DFT results

## In1 La1 Li4 (#65)
PBEsol+D3(BJ) results
density of states within about 0.2 eV of the Fermi energy: 0.627 states/eV per atom

## Ag5 Sn1 (#5), -2% biaxial strain in the (100) plane
r²SCAN+SOC results
density of states within about 0.2 eV of the Fermi energy: 0.267 states/eV per atom

## Al1 Ta4 W3 (#47)
optB86b-vdW results
density of states within about 0.2 eV of the Fermi energy: 0.536 states/eV per atom

## Ag1 Ba1 Pd1 Sr1 (#38)
DFT-HSE06 results
density of states within about 0.2 eV of the Fermi energy: 0.451 states/eV per atom
average vF: 5.529 10⁵ m/s
Voigt–Reuss–Hill shear modulus: 14.16 GPa
Hill-averaged Young's modulus: 36.31 GPa
Poisson's ratio (Voigt–Reuss–Hill average): 0.283
polycrystalline longitudinal sound velocity: 2.872 km/s